{"formula": "TiTaAl6", "sg": "Cmmm", "case": "neutral Ti-on-Ta antisite, 32-atom cell", "xc": "DFT-r2SCAN", "density of states within about 0.4 eV of the Fermi level [states/eV per atom]": 0.327}
{"formula": "(112̄0)-oriented rhombohedral MgScAlO₄ surface", "sg": "#160", "case": "4.9 Å thick", "xc": "DFT-PBE", "remark": "doubtful: it includes the strain energy of another functional's geometry", "surface energy [J/m2]": 1.34}
{"formula": "rhombohedral InGa₆As₂Sb₅", "sg": "#160", "case": "neutral antisite arsenic on the antimony sublattice (As_Sb) (site 2 of 5), 42-atom simulation cell", "xc": "DFT-r2SCAN", "mean outward shift of the defect site's first shell of neighbours [Å]": -0.137, "largest shift of a host atom [Å]": 0.148}
{"formula": "orthorhombic MoSeTe", "sg": "#62", "case": "ultrathin sheet, 1L", "xc": "r2SCAN+D3(BJ)", "mean distance to the nearest neighbour [Å]": 2.590, "height between the outermost atoms [Å]": 3.744, "lattice constant a [Å]": 3.417, "lattice constant b [Å]": 5.900}
{"formula": "trigonal YGaSe₃", "sg": "#156", "xc": "DFT (LDA)", "volume [Å³/atom]": 25.1}
{"formula": "(100)-oriented orthorhombic ordered NiGe₀.₅Si₀.₅ surface", "sg": "#31", "case": "6.8 Å thick", "xc": "DFT-PBE", "work function [eV]": 4.61}
{"formula": "rhombohedral SnP₃ (tin triphosphide)", "sg": "#166", "case": "neutral antisite tin on the phosphorus sublattice (Sn_P), 32-atom simulation cell", "xc": "DFT-PBE", "mean outward shift of the defect site's first shell of neighbours [Å]": 0.180, "largest shift of a host atom [Å]": 0.182}
{"formula": "PtSTe", "sg": "P63mc", "case": "sheet, 5 layers", "xc": "DFT (LDA)", "density of states within about 0.2 eV of the Fermi level [states/eV per atom]": 0.528}
{"formula": "Al4SiO8", "sg": "C2/m", "case": "neutral Al interstitial, 26-atom cell, from the pure elements", "xc": "PBE+D3(BJ)", "remark": "doubtful: it includes the strain energy of another functional's geometry", "formation energy [eV]": 2.93}
{"formula": "rock-salt tantalum(IV) carbide", "case": "neutral missing carbon atom (V_C), 32-atom simulation cell", "xc": "DFT-PBEsol", "density of states within about 0.4 eV of the Fermi level [states/eV per atom]": 0.324}
{"formula": "monoclinic WMoS₂Se₂", "sg": "#8", "case": "ultrathin sheet, 1L", "xc": "HSE06@PBE", "ionization potential [eV]": 5.63}
{"formula": "(110)-oriented beta-quicksilver surface", "case": "13.4 Å thick", "xc": "DFT-PBEsol", "work function [eV]": 4.51, "lab value": "Hg (solid, R-3m): work function 4.46 eV (polycrystal, 173 K, photoemission)"}
{"formula": "(112̄0)-oriented trigonal Ga₃P₂As surface", "sg": "#156", "case": "3.9 Å thick", "xc": "DFT-PBE", "ionization potential [eV]": 5.45}
{"formula": "orthorhombic CsReO₄ (caesium perrhenate)", "sg": "#70", "case": "rhenium-site molybdenum (Mo_Re), 1/4 substitution", "xc": "DFT-PBEsol", "lattice constant a [Å]": 8.269, "lattice constant b [Å]": 8.452, "lattice constant c [Å]": 14.66, "mean distance from the doped site to its 4 nearest neighbours [Å]": 1.773, "change in volume per atom [%]": 0.186}
{"formula": "(110)-oriented B2 TiRu surface", "case": "8.6 Å thick", "xc": "DFT (LDA)", "work function [eV]": 4.80}
{"formula": "NaAgO", "sg": "F-43m", "case": "(110) surface, 10.1 Å film", "xc": "PBE+D3(BJ)", "remark": "doubtful: it includes the strain energy of another functional's geometry", "surface energy [J/m2]": 0.53}
{"formula": "(0001)-oriented phenacite-type trigermanium tetranitride surface", "case": "4.6 Å thick", "xc": "DFT (LDA)", "electron affinity [eV]": 5.94}
{"formula": "Ge (germanium)", "case": "(111)-oriented surface, H-passivated thin film, t = 13.3 Å", "xc": "DFT-HSE06", "electron affinity [eV]": 3.88}
{"formula": "hexagonal PbHgSeTe", "sg": "#186", "case": "ultrathin sheet, 1L", "xc": "PBE+D3(BJ)", "remark": "doubtful", "electron affinity [eV]": 5.37}
{"formula": "tetragonal Y₂Ti₂GeSi", "sg": "#99", "case": "germanium-site gallium (Ga_Ge), 1/4 substitution", "xc": "DFT (LDA)", "lattice constant a [Å]": 3.960, "lattice constant c [Å]": 7.499, "mean distance from the doped site to its 9 nearest neighbours [Å]": 2.846, "change in volume per atom [%]": 0.263}
{"formula": "trigonal ordered Mg₀.₅Zn₀.₅O", "sg": "#156", "case": "zinc-site copper (Cu_Zn) (site 2 of 2), 1/8 substitution", "xc": "DFT-r2SCAN", "substitution energy [eV]": 2.69}
{"formula": "Cr4GaAlC2", "sg": "P-6m2", "xc": "revPBE", "density of states within about 0.4 eV of the Fermi level [states/eV per atom]": 0.858}
{"formula": "trigonal AuNiPdSn", "sg": "#156", "xc": "MACE-MPA-0 (machine-learned potential)", "volume [Å³/atom]": 19.0}
{"formula": "rhombohedral ordered Mg₀.₅Zn₀.₅Te", "sg": "#160", "case": "neutral antisite tellurium on the zinc sublattice (Te_Zn) (site 2 of 2), vs. pure elements, 32 atoms/cell", "xc": "PET-OMat-S (machine-learned potential)", "formation energy [eV]": 2.39}